Simulation summary

Compound & System & Theory & Remark & Result \\
\hline
Ge-Ge bond cleavage by F⁻ in the germanium cluster model GeHF$_2$-GeH$_3$ in water & 3 additional explicit water molecules, 1 M etchant, associative mechanism & LC-ωPBE-D3(BJ)/SMD//B3LYP-D4 & this method missed its lab check; no saddle was found, so a constrained structure stands in for it; in ωB97M-V/SMD it lies below a neighboring minimum, so is no barrier from that side & free energy of the Ge–F bond-forming transition state TS1 relative to the isolated reactants at 25 °C 35.6 kJ/mol \\
SiH(OH)-Si + HF reaction in water (Si–Si cleavage, (100)-like edge of the H-capped Si10 cage) & 3 additional explicit water molecules, 1 M etchant, associative mechanism & LC-ωPBE-D3(BJ)/SMD//B3LYP-D4 & this method missed its lab check; in ωB97M-V/SMD it lies below a neighboring minimum, so is no barrier from that side & ΔG$_{TS1}$ vs. isolated reactants (Si–F bond making plus 2 H transfers, T = 25 °C) 57.7 kJ/mol \\
cleavage of the Ge–Si bond by aqueous OH⁻ in the Ge(SiH$_3$)$_3$-SiH$_3$ cluster model of SiGe & microsolvated by 3 additional H2O, c(etchant) = 1 mol/L, direct path without an adduct & PBE0-D3(BJ)/SMD//B3LYP-D4 & this method missed its lab check; in ωB97M-V/SMD it lies below a neighboring minimum, so is no barrier from that side & Gibbs energy at 25 °C of transition state 1 (Ge–O formation with Ge–Si scission) with respect to the infinitely separated reactants 124.1 kJ/mol \\
aqueous Ge-O scission with F⁻ as the etching species (Ge(OH)F$_2$-OGe(OH)$_3$ cluster for GeO$_2$) & 3 additional explicit water molecules, 1 M etchant, associative mechanism & ωB97M-V/SMD//B3LYP-D4 & this method missed its lab check; in ωB97M-V/SMD it lies below a neighboring minimum, so is no barrier from that side & free energy of the Ge–F bond-forming transition state TS1 relative to the isolated reactants at 25 °C 4.5 kJ/mol \\